| Formula | System | Method | Length of the breaking Cu–C bond [Å] | Bond order (Mayer) of the Cu–C bond undergoing cleavage | Length of the breaking H–N bond [Å] | Bond order (Mayer) of the H–N bond undergoing cleavage | Cu-N distance (forming bond) [Å] | Mayer bond order of the forming Cu-N bond |
|---|---|---|---|---|---|---|---|---|
| transition state of the gas-phase protolysis Cu(P(CH3)3)Cp + N2H4 → Cu(P(CH3)3)(NH2NH) + CpH | on the singlet potential energy surface | ωB97X-D3(BJ) | 2.74 | 0.20 | 1.66 | 0.20 | 1.89 | 0.81 |